Computed values

bare Pt(111) surface, reaction BuPO3H2 → O2P(OH)Bu* + H* (by O-H scission; BuPO3H2 = butylphosphonic acid), surface cell area 1.07 nm² by r2SCAN+rVV10 (remark: its electronic state is in doubt) → transition-state Bader charge of the reacting H atom 0.28 e
a-HfO2 surface, OH coverage 6.7 nm⁻², reaction O-H* + AlEt3 → O-AlEt2* + C2H6 (first ligand exchange), 1.19 nm² supercell by r2SCAN+rVV10 (remark: one patch of a glass that a learned potential made) → transition-state Bader charge of the reacting H atom 0.47 e, transition-state Bader charge of the reacting Al atom 2.42 e, transition-state Bader charge of the reacting C atom -0.59 e
bare (110) surface of rutile TiO2, etch step *OH + *OH → *O + H2O(g) (H2O forming from OH and a neighbouring OH; once the site has reacted with 2 HBr), 1.15 nm² supercell by r2SCAN+rVV10 (remark: sensitive to the slab's thickness) → transition-state Bader charge of the reacting H atom 0.63 e
bare W(110) surface, reaction [C4H10O3P]H* + Hf(OtBu)4 → [C4H10O3P]Hf(OtBu)3* + tBuOH (Hf(OtBu)4 = tetrakis(tert-butoxo)hafnium) at a full inhibitor layer of butylphosphonic acid (bound by BuPO3H2 → PC4H10O3* + ½ H2; 5.4 per nm²), less one molecule per cell,, surface cell area 1.48 nm² by r2SCAN+rVV10 (remark: an inhibitor lifts off the surface, over an unknown barrier; an unconfirmed saddle; the reference layer relaxed to a lower form) → transition-state Bader charge of the reacting H atom 0.65 e, transition-state Bader charge of the reacting Hf atom 2.65 e
amorphous Al2O3 with 7.2×10¹⁴ OH/cm², reaction O-H* + AlMe2(OiPr) → O-AlMe(OiPr)* + CH4 (AlMe2(OiPr) = isopropoxodimethylaluminium) at a full inhibitor layer of aniline (bound by aniline + OH* → C6H6N* + H2O; 4.5 per nm²), less one molecule per cell,, surface cell area 1.11 nm² by r2SCAN+rVV10 (remark: an unconfirmed saddle; one patch of a glass that a learned potential made; other bonds change too; the slab has a lower form) → transition-state Bader charge of the reacting H atom 0.47 e, transition-state Bader charge of the reacting Al atom 2.56 e, transition-state Bader charge of the reacting C atom -0.73 e
amorphous Si3N4 with 4.3×10¹⁴ cm⁻² NH2 and 4.3×10¹⁴ cm⁻² NH, reaction N-H* + Si2Cl6 → N-Si(SiCl3)Cl2* + HCl, surface cell area 1.16 nm² by r2SCAN+rVV10 (remark: one patch of a glass that a learned potential made; the slab has a lower form) → transition-state Bader charge of the reacting H atom 0.49 e, transition-state Bader charge of the reacting Si atom 2.38 e, transition-state Bader charge of the reacting Cl atom -0.76 e
TiN(111) + 1 ML O (next-layer N sites) + 1/3 ML H (on O), reaction O-H* + WF6 → O-WF5* + HF, surface cell area 0.93 nm² by r2SCAN+rVV10 → transition-state Bader charge of the reacting H atom 0.73 e, transition-state Bader charge of the reacting W atom 3.14 e, transition-state Bader charge of the reacting F atom -0.75 e
θ-TaN(0001), with a full layer of NH in the places of the next N, reaction N-H* + HfCl4 → N-HfCl3* + HCl (first ligand exchange), 0.89 nm² cell by r2SCAN+rVV10 → transition-state Bader charge of the reacting H atom 0.41 e, transition-state Bader charge of the reacting Hf atom 2.49 e, transition-state Bader charge of the reacting Cl atom -0.55 e
bare Cu(111) surface, reaction tBuCOOH → O2CtBu* + H* (by O-H scission; tBuCOOH = pivalic acid), surface cell area 0.88 nm² by r2SCAN+rVV10 → transition-state Bader charge of the reacting H atom 0.09 e
amorphous SiO2 with 4.1 OH per nm², reaction O-H* + HfCp(OMe)3 → O-Hf(C5H5)(OMe)2* + MeOH (HfCp(OMe)3 = (cyclopentadienyl)trimethoxohafnium) at a full inhibitor layer of acetic acid (bound by AcOH + OH* → C2H3O2* + H2O; 3.4 per nm²), less one molecule per cell,, 1.45 nm² cell by r2SCAN+rVV10 (remark: one patch of a glass that a learned potential made; the slab has a lower form) → transition-state Bader charge of the reacting H atom 0.65 e, transition-state Bader charge of the reacting Hf atom 2.55 e
amorphous Ta2O5 with 4.7 OH per nm², reaction O-H* + MoO2Cl2 → O-MoO2Cl* + HCl at a full inhibitor layer of trimethoxy(propyl)silane (bound by Si(nPr)(OMe)3 + H* → SiC5H13O2* + CH4O; 1.6 per nm²), less one molecule per cell,, 1.27 nm² cell by r2SCAN+rVV10 (remark: an unconfirmed saddle; one patch of a glass that a learned potential made; the slab has a lower form) → transition-state Bader charge of the reacting H atom 0.36 e, transition-state Bader charge of the reacting Mo atom 2.60 e, transition-state Bader charge of the reacting Cl atom -0.35 e
H-precovered In0.25Ga0.75N(0001), reaction site excepted, reaction CH3* + H* → CH4(g) (recombinative desorption) at two neighbouring top atoms (Ga-CH3 and Ga-H), H on 3 of every 4 surface atoms, 1.11 nm² slab cell by r2SCAN+rVV10 (remark: one random arrangement of the alloy) → transition-state Bader charge of the reacting H atom 0.07 e, transition-state Bader charge of the reacting C atom -0.42 e